DFT results

When V3Mo2Cr4 in P-3m1 (at 10 GPa) is calculated with r2SCAN, the a is 4.119 Å, the unit-cell parameter c is 7.599 Å, the mass density is 8.220 g/cm^3, the average nearest-neighbor distance is 2.489 Å, the shortest Mo nearest-neighbour distance is 2.516 Å and the distance from molybdenum to the furthest atom in its first coordination sphere is 2.906 Å. When rhombohedral Cu₃AuSn₆ in R3̄m (keeping the Pd₃AuSn₆ lattice) is calculated with HSE06, the density of states within about 0.2 eV of the Fermi energy is 0.383 states/eV per atom. When tetragonal Al₃MoRu₂ in P4/mmm is calculated with SevenNet-0 (machine-learned potential), the Hill shear modulus is 43.80 GPa, the Hill Young's modulus EH is 121.2 GPa, the c11 is 219.9 GPa, the c12 is 157.3 GPa, the c13 is 159.8 GPa and the c33 is 179.8 GPa. When rhombohedral Ta₂Mo₅ in R3̄m is calculated with r2SCAN, the density of states within about 0.2 eV of the Fermi energy is 0.436 states/eV per atom.